Simulation summary

ωB97X-D3(BJ) predicts that the transition state of the gas-phase protolysis Ni(CH2CHCH2)2 + CH3C(O)OH → Ni(CH2CHCH2)(CH3C(O)O) + CH3CHCH2 (reaction path with spin multiplicity 1) has a H-C distance (forming bond) of 1.39 Å and a H-C Mayer bond order (forming bond) of 0.47.